We ran rev-vdW-DF2 on the reaction (CH3)2NNH2* → N(CH3)2* + NH2* on Ir(111) precovered with 2.9 CH2CHCH2 per nm² (1.03 nm² cell) (remark: this method missed its lab check on clean surfaces' barriers; the layer rearranges into a higher form than its reference, and a lower one may exist) and found that its forward barrier E_a,fwd, referenced to the adsorbed reactant is 0.20 eV and its difference in gas-referenced transition-state energy between the covered and clean surfaces (covered − clean) is 0.74 eV. We ran rev-vdW-DF2 on the reaction MoOF4* → MoF4* + O* on Mo(110) precovered with 14.3 Zn per nm² (1.12 nm² cell) (remark: this method missed its lab check on clean surfaces' barriers; DFT didn't follow the whole path) and found that its forward barrier E_a,fwd, referenced to the adsorbed reactant is 1.70 eV and its saddle-point energy with respect to the gaseous reactant is 0.49 eV. We ran rev-vdW-DF2 on Ru(CH3CH(CH2)CH3)Cl3* ⟶ Ru(CH3C(CH2)CH3)Cl3* + H* on the (110) surface of RuAl terminated by Al and Ru (remark: this method missed its lab check; close to its periodic image, so may depend on the cell's size) and found that its forward barrier E_a,fwd, referenced to the adsorbed reactant is 0.62 eV. When the reaction ZrF4* → ZrF3* + F* on Si-terminated ZrSi2(021) (axes c < a < b) is calculated with rev-vdW-DF2 (remark: this method missed its lab check; an earlier saddle may be higher; only an estimate, as no saddle converged), the forward barrier E_a,fwd, referenced to the adsorbed reactant is 0.49 eV and the saddle-point energy with respect to the gaseous reactant is -0.70 eV. We ran rev-vdW-DF2 on acac loss from adsorbed RhO(acac), giving RhO* + acac*, on Rh(100) (acac: acetylacetonate) (remark: this method missed its lab check) and found that its forward barrier E_a,fwd, referenced to the adsorbed reactant is 0.72 eV. When NbCl5(ads) → NbCl4(ads) + Cl(ads) on Si-terminated NbSi2(10-12), CH3-precovered at 6.5 nm⁻² (in-plane cell area 1.53 nm²) is calculated with r2SCAN+rVV10//rev-vdW-DF2 (remark: the same calculation in rev-vdW-DF2 missed its lab check on clean surfaces' barriers; the surface itself rearranges; includes a transfer of charge that depends on the cell, and is probably overstated; the layer rearranges into a higher form than its reference, and a lower one may exist; may include a further rebuilding of the surface; getting through the layer probably has a higher barrier), the forward barrier E_a,fwd, referenced to the adsorbed reactant is 1.16 eV. When the reaction Ru(Me-amd)2(CO)2* → Ru(Me-amd)2(CO)* + CO* on Ru(10-15) precovered with 1.8 Me-amd per nm² (1.69 nm² cell, Me-amd: N,N'-dimethylacetamidinate) is calculated with optB88-vdW//rev-vdW-DF2 (remark: the same calculation in rev-vdW-DF2 missed its lab check on clean surfaces' barriers), the forward barrier E_a,fwd, referenced to the adsorbed reactant is 0.59 eV. We ran RPBE//rev-vdW-DF2 on the reaction SiH3N(CH3)2* → N(CH3)2* + SiH3* on Si-terminated CoSi2(111) precovered with 3.4 (EtCp) per nm² (in-plane cell area 1.49 nm²) (remark: the layer has a lower arrangement that the search missed; the reactant is unbound in this method, so this means little) and found that its forward barrier E_a,fwd, referenced to the adsorbed reactant is 2.71 eV. We ran optB88-vdW//rev-vdW-DF2 on the reaction Al(CH3)3Cl* → Al(CH3)3* + Cl* on Ni(111) (remark: the same calculation in rev-vdW-DF2 missed its lab check; a bond is so stretched that an adsorbate may be little more than its pieces; further bonds break past the saddle) and found that its forward barrier E_a,fwd, referenced to the adsorbed reactant is 0.21 eV. When the reaction Hf(CH3O)* → Hf* + CH3O* on Si-terminated HfSi(210) (axes b < c < a) is calculated with optB88-vdW//rev-vdW-DF2 (remark: the same calculation in rev-vdW-DF2 missed its lab check; the saddle has no imaginary mode on a rigid slab), the forward barrier E_a,fwd, referenced to the adsorbed reactant is 1.46 eV. We ran optB88-vdW//rev-vdW-DF2 on the reaction Si3H8* → SiH3SiHSiH3* + H* on Si-terminated MnP-type RhSi(011) (axes b < a < c) precovered with 4.4 PF3 per nm² (1.58 nm² cell) (remark: the same calculation in rev-vdW-DF2 missed its lab check on clean surfaces' barriers; it may split as it lands) and found that its forward barrier E_a,fwd, referenced to the adsorbed reactant is 0.62 eV. When the reaction AlH(N(CH3)3)* → Al(N(CH3)3)* + H* on Al-terminated Ni2Al3(10-11) is calculated with RPBE//rev-vdW-DF2, the forward barrier E_a,fwd, referenced to the adsorbed reactant is 0.35 eV. When AlH(CH3)2* → Al(CH3)2* + H* on Br-precovered Al/Sc-terminated Al3Sc(111) (8.6 Br/nm²) (in-plane cell area 1.16 nm²) is calculated with rev-vdW-DF2 (remark: this method missed its lab check on clean surfaces' barriers; the saddle has no imaginary mode on a rigid slab), the forward barrier E_a,fwd, referenced to the adsorbed reactant is 0.00 eV. When the reaction SiH3CH3* → SiH2CH3* + H* on Si-terminated C54-TiSi2(111) precovered with 3.9 (Cp) per nm² (in-plane cell area 1.82 nm²) is calculated with RPBE//rev-vdW-DF2 (remark: the layer has a lower arrangement that the search missed; the reactant is unbound in this method, so this means little), the forward barrier E_a,fwd, referenced to the adsorbed reactant is 1.81 eV. We ran RPBE//rev-vdW-DF2 on SiHCl3(ads) → SiHCl2(ads) + Cl(ads) on Si-terminated TaSi2(10-12), N(CH3)2-precovered at 3.9 nm⁻² (in-plane cell area 1.53 nm²) (remark: the barrier may be too low, as DFT didn't follow the whole path; the reactant is unbound in this method, so this means little) and found that its forward barrier E_a,fwd, referenced to the adsorbed reactant is 1.76 eV. We ran RPBE//rev-vdW-DF2 on the reaction Al(CH3)Cl* → AlCl* + CH3* on Al/Rh-terminated RhAl(110) precovered with 5.9 Al(CH3) per nm² (1.01 nm² cell) (remark: the layer rearranges into a higher form than its reference, and a lower one may exist; a lower path, on which other bonds change too, may exist; only an estimate, as no saddle converged) and found that its forward barrier E_a,fwd, referenced to the adsorbed reactant is 3.50 eV, its reverse E_a relative to isolated adsorbed products is 2.18 eV and its difference in gas-referenced transition-state energy between the covered and clean surfaces (covered − clean) is 4.07 eV. When Ni(iPr-amd)2* → Ni(CH3CH(CH2)NC(CH3)NCH(CH3)CH3)(iPr-amd)* + H* on Al/Ni-terminated NiAl(110) at a C2H5 precoverage of 3.0 nm⁻² (1.64 nm² cell, iPr-amd: N,N'-diisopropylacetamidinate) is calculated with r2SCAN+rVV10//rev-vdW-DF2 (remark: the same calculation in rev-vdW-DF2 missed its lab check on clean surfaces' barriers; the surface itself rearranges), the forward barrier E_a,fwd, referenced to the adsorbed reactant is 1.56 eV. We ran rev-vdW-DF2 on the reaction Si2H6* → SiH3SiH2* + H* on Si-terminated IrSi(011) (axes b < a < c) precovered with 2.5 CH2CHCH2 per nm² (1.57 nm² cell) (remark: this method missed its lab check on clean surfaces' barriers; it may split as it lands; the saddle has no imaginary mode on a rigid slab; the saddle is mainly another motion than the bond's breaking) and found that its forward barrier E_a,fwd, referenced to the adsorbed reactant is 0.19 eV. We ran r2SCAN+rVV10//rev-vdW-DF2 on the reaction Ni(CH2CHCH2)2* → Ni(CH2CHCH2)(CH2CHCH)* + H* on Ni/Si-terminated NiSi(111) precovered with 7.8 Ni per nm² (1.16 nm² cell) (remark: the same calculation in rev-vdW-DF2 missed its lab check on clean surfaces' barriers; an adsorbed state may be short-lived; the barrier may be far too high, as the path may not begin at the reactant's lowest pose; a lower path, on which other bonds change too, may exist) and found that its forward barrier E_a,fwd, referenced to the adsorbed reactant is 1.18 eV. We ran optB88-vdW//rev-vdW-DF2 on the reaction Sc(Me-amd)Cp2* → ScCp2* + Me-amd* on Sc/Si-terminated ScSi(010) (axes c < a < b) (Me-amd: N,N'-dimethylacetamidinate) (remark: the same calculation in rev-vdW-DF2 missed its lab check; an adsorbate's ring lies on the surface, and has nearly left its metal) and found that its forward barrier E_a,fwd, referenced to the adsorbed reactant is 0.85 eV. We ran r2SCAN+rVV10//rev-vdW-DF2 on the reaction Mo(C6H6)* → Mo(cyclo[CCHCHCHCHCH])* + H* on Si-terminated Mo3Si(110) precovered with 17.7 Si per nm² (in-plane cell area 1.35 nm²) (remark: the same calculation in rev-vdW-DF2 missed its lab check on clean surfaces' barriers; the barrier may be far too high, as the path may not begin at the reactant's lowest pose; the surface itself rearranges; the search may have missed a lower arrangement of the layer; the barrier may be too low, as DFT didn't follow the whole path) and found that its forward barrier E_a,fwd, referenced to the adsorbed reactant is 2.02 eV. We ran RPBE//rev-vdW-DF2 on the reaction Hf(N(CH3)2)3(NH)* → Hf(N(CH3)2)3N* + H* on Hf/N-terminated HfN(100) and found that its forward barrier E_a,fwd, referenced to the adsorbed reactant is 1.63 eV. We ran r2SCAN+rVV10//rev-vdW-DF2 on the reaction CHNH2* → NH2* + CH* on Al/Cu-terminated θ-CuAl2(101) (remark: the same calculation in rev-vdW-DF2 missed its lab check) and found that its forward barrier E_a,fwd, referenced to the adsorbed reactant is 0.97 eV. We ran RPBE//rev-vdW-DF2 on CHCCHCC* → CCCHCC* + H* on Al-precovered Al/Co-terminated CoAl(110) (14.3 Al/nm²) (in-plane cell area 0.91 nm²) (remark: the surface itself rearranges) and found that its forward barrier E_a,fwd, referenced to the adsorbed reactant is 1.74 eV, its reverse E_a relative to isolated adsorbed products is 1.91 eV and its difference in gas-referenced transition-state energy between the covered and clean surfaces (covered − clean) is 1.81 eV. When the elementary step cyclo[C(CH3)CH2CH2CH2CH2]* → cyclo[C(CH3)CH2CH2CH2CH]* + H* on D0₂₃-type ZrAl3(110) with Al termination is calculated with rev-vdW-DF2 (remark: this method missed its lab check), the forward barrier E_a,fwd, referenced to the adsorbed reactant is 1.06 eV. We ran optB88-vdW//rev-vdW-DF2 on the AlHCl2* → AlCl2* + H* step on a η2-CuAl(001) slab with Al/Cu termination, Miller indices referred to axes b < c < a (remark: the same calculation in rev-vdW-DF2 missed its lab check) and found that its forward barrier E_a,fwd, referenced to the adsorbed reactant is 0.83 eV and its saddle-point energy with respect to the gaseous reactant is -1.33 eV. When SiH2CH3* → SiHCH3* + H* on Si/Ti-terminated Ti5Si3(0001) is calculated with r2SCAN+rVV10//rev-vdW-DF2 (remark: the same calculation in rev-vdW-DF2 missed its lab check; run without spin, with rev-vdW-DF2's change with spin added; the program warned about an electronic state), the forward barrier E_a,fwd, referenced to the adsorbed reactant is 0.78 eV.